cubic CaMn$_{3}$Al$_{4}$O$_{12}$ (Im$\bar{3}$, #204) / r2SCAN+U / shear modulus 128 GPa / Young's modulus 321 GPa
orthorhombic BPO$_{4}$ (C222$_{1}$, #20) / PBE / energy of formation -2.26 eV/atom
SrEuAuAs (F-43m) / PBE / net moment 1.75 μB/atom
clinopyroxene SrMnGe$_{2}$O$_{6}$ / r2SCAN+U / energy of formation -2.32 eV/atom
AgI-IV / r2SCAN+D4 / exfoliation energy 12.6 meV/Å²
monoclinic ordered Mg$_{2.5}$Zn$_{0.5}$As$_{2}$ (Pm, #6) / HSE06 / calculated least direct gap 1.34 eV
tetragonal Co$_{3}$Be$_{7}$Si$_{2}$ (I4/mmm, #139) / r2SCAN / density 4.58 g/cm³ / energy above competing phases 34 meV/atom / cohesive energy 4.39 eV/atom / states at Fermi level 0.21 per eV per atom
trigonal Li$_{3}$LaSb$_{2}$ (P$\bar{3}$m1, #164) / r2SCAN / energy of formation -1.03 eV/atom
hexagonal BaCl$_{2}$ (P$\bar{6}$2m, #189), start: r²SCAN / G0W0@r2SCAN / least direct gap by G0W0 from r2SCAN 7.33 eV / excess of the least direct gap over the band gap by G0W0 from r2SCAN 0.00 eV
Sr2CrRuO6 (R-3), transition: Curie / r2SCAN linear response, Monte Carlo / Curie temperature by linear response 545 K
monoclinic CaLa$_{2}$VO$_{6}$ (P2$_{1}$/c, #14), double counting: following, kelvin: 600 / PBEsol+DMFT at 600 K, paramagnetic / gap of the paramagnet by DMFT 0.5 eV / paramagnet's largest lasting local moment along one axis by DMFT 1.0 μB / largest instantaneous local moment along one axis by DMFT 1.53 μB
orthorhombic CePtIn$_{2}$ (Cmcm, #63) / PBE / density 10.05 g/cm³ / energy above competing phases 51 meV/atom / cohesive energy 4.30 eV/atom / states at Fermi level 2.17 per eV per atom
tetragonal RaCdBr$_{4}$ (I4$_{1}$/a, #88) / HSE06 / calculated least direct gap 4.36 eV
EuPdSn2 (Cmcm) / r2SCAN / shear modulus 25 GPa / Young's modulus 66 GPa
tetragonal Ra$_{2}$BeF$_{6}$ (I4/mmm, #139) / r2SCAN0 / calculated least direct gap 10.46 eV / density 7.22 g/cm³ / energy above competing phases 153 meV/atom
triclinic Cr$_{3}$VO$_{6}$ (P$\bar{1}$, #2) / r2SCAN+U / net moment 0.00 μB/atom
HgCdBi2 (P212121) / r2SCAN / net moment 0.00 μB/atom
Nb2Be17 (R-3m) / r2SCAN / volume 8.8 Å³/atom
vacancy-ordered double perovskite Rb2PtBr6 (Fm-3m) / r2SCAN / energy of formation -1.20 eV/atom
monoclinic LaLuO$_{2}$F$_{2}$ (C2/c, #15) / HSE06 / volume 15.1 Å³/atom
orthorhombic ThTi$_{2}$N$_{4}$ (Pnma, #62) / r2SCAN / volume 13.8 Å³/atom
orthorhombic La$_{2}$PtSi$_{2}$ (Immm, #71) / r2SCAN / calculated band gap 0.00 eV
La2Pt2Zn (Immm) / r2SCAN / net moment 0.00 μB/atom
cubic TiBe$_{2}$Ga (Fm$\bar{3}$m, #225) / r2SCAN / volume 11.8 Å³/atom
triclinic Na$_{5}$Li$_{3}$Fe$_{2}$O$_{10}$ (P$\bar{1}$, #2) / r2SCAN+U / density 3.34 g/cm³
YCrBr (P-3m1) / r2SCAN+rVV10 / largest atomic moment 2.79 μB / magnetisation 0.00 T / size of the spin polarisation at Fermi level 0.0 % / lead of parallel spins over the best other order -419 meV per magnetic atom
rhombohedral NaClF$_{2}$ (R$\bar{3}$m, #166) / r2SCAN+rVV10 / energy of formation -1.78 eV/atom
rhombohedral CoTi$_{3}$S$_{6}$ (R$\bar{3}$, #148) / r2SCAN (remark: the magnetic order is undecided) / net moment 0.00 μB/atom; vs experiment: CoTi3S6 (phase not stated): saturation moment per atom 0.05 μB (saturation moment, per intercalated metal atom)
NaClO4 (I-4) / PBE / calculated band gap 5.31 eV
orthorhombic MnVO$_{3}$ (Cmcm, #63) / r2SCAN+U / density 3.45 g/cm³
monoclinic MnFe$_{2}$O$_{4}$ (Cm, #8) / r2SCAN / largest atomic moment 3.68 μB / magnetisation 0.63 T / size of the spin polarisation at Fermi level 2 % / lead of parallel spins over the best other order -240 meV per magnetic atom; vs experiment: MnFe2O4 (jacobsite, Fd-3m): saturation magnetisation 0.503 T; MnFe2O4 (spinel, Fd-3m): ordered moment 4.6 μB (for Mn, 4.2 K, tetrahedral A-site average, about 81% Mn, rest Fe, neutron diffraction)
rock salt SnAs / r2SCAN / volume 23.8 Å³/atom